{"formula": "Ba2LaFeO6", "sg": "Fm-3m", "xc": "MS2", "net moment [μB per atom]": 0.30}
{"formula": "Sc2GaN3", "sg": "P-3m1, trigonal", "case": "at the lattice parameters of Sc2InN3", "xc": "hybrid DFT (HSE06)", "computed band gap [eV]": 1.99}